Calculated properties

Q: What does r²SCAN, with faces that a learned potential relaxed and DFT didn't give for hexagonal zirconium monoxide?
A: The 5 nm particle formation energy from slabs optimized with a machine learning potential rather than DFT is -2.706 eV atom⁻¹.

Q: What does r²SCAN+rVV10, with faces that a learned potential relaxed and DFT didn't give for F5 In1 Mg1 (space group C2/c)?
A: The 5 nm particle formation energy from slabs optimized with a machine learning potential rather than DFT is -3.191 eV atom⁻¹.

Task: estimate the r²SCAN+rVV10, with faces that a learned potential relaxed and DFT didn't result for Rb3In2Sb3 (space group Cmcm).
Answer: 5 nm particle formation energy from slabs optimized with a machine learning potential rather than DFT -0.414 eV atom⁻¹

Q: What does r²SCAN, with faces that a learned potential relaxed and DFT didn't give for Ba3 O6 Se1 (space group R-3)?
A: The 5 nm particle formation energy from slabs optimized with a machine learning potential rather than DFT is -2.137 eV atom⁻¹.

Task: estimate the r²SCAN, with faces that a learned potential relaxed and DFT didn't result for La2 Ni1 Pt1 (space group Amm2).
Answer: 5 nm particle formation energy from slabs optimized with a machine learning potential rather than DFT -0.540 eV atom⁻¹

Q: What does r²SCAN, with faces that a learned potential relaxed and DFT didn't give for Zr2Rh (space group I4/mcm)?
A: The 5 nm particle formation energy from slabs optimized with a machine learning potential rather than DFT is -0.269 eV atom⁻¹.

Q: What does r²SCAN, with faces that a learned potential relaxed and DFT didn't give for Al1 B6 V2 (space group P6/mmm)?
A: The 5 nm particle formation energy from slabs optimized with a machine learning potential rather than DFT is -0.351 eV atom⁻¹.

Q: What does r²SCAN, with faces that a learned potential relaxed and DFT didn't give for Gd3 N2 S1 (space group P-3m1) (face: (0 0 1))?
A: The 5 nm particle formation energy from slabs optimized with a machine learning potential rather than DFT is -1.770 eV atom⁻¹.

Task: estimate the r²SCAN, with faces that a learned potential relaxed and DFT didn't result for Cu2 Na1 O2 (space group Pnma).
Answer: 5 nm particle formation energy from slabs optimized with a machine learning potential rather than DFT -0.937 eV atom⁻¹

Q: What does r²SCAN+rVV10, with faces that a learned potential relaxed and DFT didn't give for Cs1 Ga1 Se3 (space group P21/c)?
A: The 5 nm particle formation energy from slabs optimized with a machine learning potential rather than DFT is -0.872 eV atom⁻¹.

Q: What does r²SCAN, with faces that a learned potential relaxed and DFT didn't give for Dy1 P2 Ru2 (space group I4/mmm)?
A: The 5 nm particle formation energy from slabs optimized with a machine learning potential rather than DFT is -0.909 eV atom⁻¹.

Task: estimate the r²SCAN+rVV10, with faces that a learned potential relaxed and DFT didn't result for Ag2 Ge1 Hg1 S3 Se1 (space group Pmn21).
Answer: 5 nm particle formation energy from slabs optimized with a machine learning potential rather than DFT -0.190 eV atom⁻¹